Computed values

At the rev-vdW-DF2 level, c-CCH₂CH₂CHCHCH₂CHCH/Rh(211) shows a closest C(ads)–Rh(surf) contact of 2.03 Å and a max. C-C bond length (adsorbate) of 1.54 Å.